First-principles data

Q: What does HSE03 give for tetragonal HfTiZr4Si4 in P4/m (+2% biaxial strain in the (001) plane)?
A: The calculated bandgap energy is 0.00 eV.

Task: estimate the GGA-PBEsol result for orthorhombic Co5NiSn6 in Cmmm (on the lattice of Co5NiAl6).
Answer: calculated bandgap energy 0.00 eV

Task: estimate the WC result for tetragonal HZO in I4_1/a (+0.5% biaxial strain in the (001) plane).
Answer: calculated bandgap energy 4.14 eV

Q: What does HSE give for monoclinic WCo2 in C2/m (at 6 GPa)?
A: The calculated bandgap energy is 0.00 eV.

Q: What does HSE give for cinnabar-type mercury selenide (at 1 GPa)?
A: The calculated bandgap energy is 1.30 eV.
As measured, HgSe (F-43m) at ambient pressure has a band gap of 0.0 eV (zero-gap material).

Q: What does GGA-PBEsol give for CaGe2O5 in P-1 (-2.25% biaxial strain in the (001) plane)?
A: The calculated bandgap energy is 2.90 eV.

Q: What does HSE12s give for V2Ni in I4/mmm?
A: The calculated bandgap energy is 0.00 eV.

Task: estimate the HISS result for tetragonal CuY2PSe2 in I-4m2.
Answer: calculated bandgap energy 1.86 eV

Q: What does HSE06+D3 give for rhombohedral COTe in R3m?
A: The calculated bandgap energy is 3.98 eV.

Task: estimate the LDA result for rhombohedral gallane in R-3c (at 10 GPa).
Answer: calculated bandgap energy 0.00 eV

Task: estimate the GGA-PBEsol result for rhombohedral LuZnPO in R-3m (-2.4% uniaxial strain along [0001]).
Answer: calculated bandgap energy 1.12 eV

Q: What does HISS give for orthorhombic Lu2ZnNi2 in Immm (-4.5% uniaxial strain along [100], other dimensions held)?
A: The calculated bandgap energy is 0.00 eV.